Calculated properties

When rhodium thermal ALD on the Rh(111) surface by alternating RhCl3 and HCOOH pulses (doses: 10 Pa for 2 s then 100 Pa for 10 s, with 5 s purges) is calculated with a mean-field microkinetic model on rev-vdW-DF2 (worse than guessing on published processes) (remark: this model missed its lab check; self-limited growth; growth may be false, as a reactant would probably just condense), the net per-cycle Rh growth at 200 °C is 0.92 atoms/nm².
We ran a mean-field microkinetic model on rev-vdW-DF2 (worse than guessing on published processes) on thermal ALD of RhAl on Al/Rh-terminated RhAl(110) using Rh(CH2CHCH2)3, Al(CH3)3 and H2 in sequence (doses: 10 Pa for 2 s then 100 Pa for 10 s then 100 Pa for 10 s, with 5 s purges) (remark: this model missed its lab check; the model has no sink for the precursor's carbon, so any that stays limits growth; no growth of RhAl; that may be false, as this functional puts deposition too far uphill) and found that its net per-cycle Rh growth at 100 °C is 0.045 atoms/nm².